Simulation summary

rhombohedral TiBaO₃ was studied in DD-r2SCANH, where its calculated band gap E_g equals 4.67 eV. When TiBaO3 (P4mm) is measured, the band gap is 3.2 eV (undoped).

Within HSE06 hybrid DFT, a (110) surface slab of AuMgBa₂ (about 8 Å thick (on the ordered crystal's own axes), with Ag for the outermost Au) is found to have a calculated band gap E_g of 0.00 eV.

Within HISS, a (010)-oriented AgRbH₂Br₄ surface (I222, no. 23) (8.1 Å film) is found to have a calculated band gap E_g of 5.15 eV.

Within HSE06 hybrid DFT, a (100)-oriented Pd₂PtHf surface (I4/mmm, no. 139) (4.0 Å film) is found to have a calculated band gap E_g of 0.00 eV.

Within HSE06 hybrid DFT, the (11-20) surface of GeSi8C (R3m) (3.7 Å film) is found to have a calculated band gap E_g of 1.06 eV.

Ni₂PtFe₃ (Pmma, no. 51) was studied in DFT (PBEsol), where its calculated band gap E_g equals 0.00 eV.

Within DFT (PBEsol), Bi₃Hf₂Sb₃ (Cm, no. 8) is found to have a calculated band gap E_g of 0.00 eV.

TaPt2Ni (Pmmn) was studied in r2SCAN+rVV10, where its calculated band gap E_g equals 0.00 eV.